| crystal | symmetry | system | method | result |
|---|---|---|---|---|
| RbLiO | Pnma | (100) surface, 9.7 Å film | DFT (PBEsol) | surface formation energy 0.5 J m⁻² |
| La4N2O | R-3m | (11-20) facet, 3.6 Å thick | r2SCAN meta-GGA | D(E) averaged from about 0.2 eV below to about 0.2 eV above EF 1.087 states/eV per atom |
| Fe5Ni7 | C2/m | (100) surface, 5.3 Å film | r2SCAN meta-GGA | work function φ 4.6 eV |
| La8GeSe7 | I4/mmm | - | r2SCAN meta-GGA | cell length a 8.675 Å; c lattice constant 12.27 Å |